DFT results

FePd (P63/mmc, no. 194), -1% biaxial strain parallel to (0001) / SevenNet-l3i5 (machine-learned potential) / V/N: 14.0 Å3/atom
Ga2AlP3 (I-4m2, no. 119), (001) in-plane biaxial strain of -2.4%, no out-of-plane cell relaxation / GW (G0W0 from PBEsol) / theoretical lowest direct bandgap: 2.513 eV